monoclinic La8Al2Ge (#12) by r2SCAN -> average volume per atom 31.3 Å^3/atom
HfTi2C2N (I4mm) by r2SCAN -> average volume per atom 10.8 Å^3/atom
rhombohedral Zr3C2 (#166) by PBEsol -> average volume per atom 15.3 Å^3/atom
cubic ordered Sr0.75Ca0.25O (#221) by LDA -> average volume per atom 15.6 Å^3/atom
tetragonal Cs4Rb4Te3Se (#107) by SevenNet-0 (machine-learned potential) -> average volume per atom 54.3 Å^3/atom
HgZnSeTe (Pmn21) by Stillinger-Weber (force field) -> average volume per atom 27.8 Å^3/atom
orthorhombic ordered Mo0.75W0.25Pt2 (#71) by EAM (force field) -> average volume per atom 16.2 Å^3/atom
hexagonal Nb4BC7 (#187) by PET-OMAD-S (machine-learned potential) (remark: doubtful: it relaxed to a cell whose proportions differ from the given one's by over 8%) -> average volume per atom 8.8 Å^3/atom
InGaAl4N2P4 (Cm) by r2SCAN -> average volume per atom 17.5 Å^3/atom
NiAgCu2 (I4/mmm) by r2SCAN -> average volume per atom 12.6 Å^3/atom
tetragonal YAu2Al2 (#139) by r2SCAN -> average volume per atom 19.6 Å^3/atom
La4Co2Zn3 (P2/m) by PBEsol -> average volume per atom 22.0 Å^3/atom